DFT results

## C₆H₈B₂O₄ [P-1, No. 2], -1.2% biaxial strain parallel to (010)
evGW@r2SCAN results
computed min. direct gap: 6.600 eV

## LaZn₃Al [I4mm, No. 107], under 2 GPa pressure
DFT (PBEsol) results
density of states N(E) averaged over approximately EF ± 0.2 eV: 0.437 states/eV per atom

## La₃AgO₆ [P2/m, No. 10], keeping the La₃CuO₆ lattice
GW (G0W0 from r2SCAN) results
computed E_gap: 2.81 eV

## MnP-type MoAs, +6.75% shear deformation between [001] and [010]
WC results
density of states N(E) averaged over approximately EF ± 0.2 eV: 0.598 states/eV per atom

## CoIn₂ [Fddd, No. 70], uniaxial [001] strain of +0.75%
AM05 results
density of states N(E) averaged over approximately EF ± 0.4 eV: 0.954 states/eV per atom

## CaCo₂As₂ [I4/mmm, No. 139]
DFT-LDA results
magnetization M: 0.24 μB per atom

## Zr₆N₆TeS₂ [P-31m, No. 162]
DFT (PBEsol) results
elastic stiffness constant C33: 254.1 GPa
elastic stiffness constant C44: 94.47 GPa
Hill-averaged Poisson ratio: 0.285
longitudinal wave velocity of the polycrystalline aggregate: 6.630 km/s
vt (polycrystal): 3.636 km/s
Debye temperature ΘD from the average sound velocity: 489.2 K

## Ta₈NiC₄S₈ [R-3m, No. 166], (0001)-plane biaxial strain: +1%, cell clamped out of plane
DFT (PBEsol) results
magnetization M: 0.04 μB per atom

## ordered In₀.₂Ga₀.₈P [Cm, No. 8]
MACE-MPA-0 (machine-learned potential) results
B0: 77 GPa

## ordered Zr₀.₇₅Ti₀.₂₅Se₂ [Cmmm, No. 65], uniaxial [010] strain of +3%
hybrid DFT (HSE06) results
computed min. direct gap: 0.601 eV
E_strain: 8.544 meV per atom
tension-positive uniaxial stress: 3.572 GPa

## CaZnSn4 [Immm]
PET-OMat-S (machine-learned potential) results
Hill-averaged shear modulus GH: 14.25 GPa
Young's modulus (Voigt–Reuss–Hill average): 38.26 GPa
Hill-averaged Poisson ratio: 0.342
longitudinal wave velocity of the polycrystalline aggregate: 3.148 km/s
vt (polycrystal): 1.542 km/s
Debye temperature ΘD from the average sound velocity: 172.3 K

## Mn₂Fe₂Pd₃ [Imm2, No. 44], +6.75% shear deformation between [100] and [010]
hybrid DFT (HSE06) results
computed E_gap: 0.00 eV